monoclinic Al4B2N4AsP [Cm]
functional: GGA-PBEsol
remark: doubtful
static k value: 11.6

monoclinic BeMg2Te2Se [Cm]
functional: GGA-PBEsol
static k value: 9.2

monoclinic KH2PO3S [Cm], +3% biaxial strain in the (001) plane
functional: GGA-PBEsol
static k value: 7.2

tetragonal ZnSc2GeN4 [I-42m]
functional: GGA-PBEsol
static k value: 12.5

cubic BaZrO3 [Pm-3m]
functional: r²SCAN
static k value: 54.1
lab value: static permittivity = 43 (cubic perovskite)

In3Ga3P5As [P3m1]
functional: GGA-PBEsol
remark: doubtful
static k value: 14.9

orthorhombic HfSiO4 [Cmmm]
functional: GGA-PBEsol
static k value: 21.8
lab value: HfSiO4 (amorphous): static permittivity = 15

β-Li3PO4 [Pmn21], -1% uniaxial strain along [100]
functional: GGA-PBEsol
static k value: 5.5